DFT results

## GaAs [No. 216], ordered alloy with Cd substituting for 1 of 8 Ga atoms, neutral Ga7CdAs8 supercell, space group F-43m, uniaxial tension along [111], all other stress components relaxed
r²SCAN results
length of the most stretched Ga–As bond at 12.5% tensile strain: 2.773 angstrom
length of the most stretched Ga–As bond at 15% tensile strain: 2.897 angstrom
length of the most stretched Ga–As bond at 16.2% tensile strain: 2.984 angstrom
length of the most stretched Ga–As bond at 17.5% tensile strain: 3.351 angstrom